Calculations on Ir incorporated on the Ba sublattice in tetragonal perovskite BaTiO$_{3}$ with r2SCAN meta-GGA (remark: the perfect host is probably unstable at 0 K) yield a distance between Ir and its nearest neighbor O in the +5 charge state of 1.70 Å, an off-center distance of the Ir dopant, charge state +5 of 0.98 Å, a distance between Ir and its nearest neighbor O in the +4 charge state of 1.74 Å, an off-center distance of the Ir dopant, charge state +4 of 0.95 Å, a distance between Ir and its nearest neighbor O in the +3 charge state of 1.93 Å and an off-center distance of the Ir dopant, charge state +3 of 0.96 Å.